Calculated properties

r2SCAN meta-GGA run on NiCu2Al4 (I4/mmm) finished: Ni 3d projected DOS at the Fermi level (states/eV per Ni atom) = 0.27, Cu 3d projected DOS at the Fermi level (states/eV per Cu atom) = 0.052, Al 3p projected DOS at the Fermi level (states/eV per Al atom) = 0.20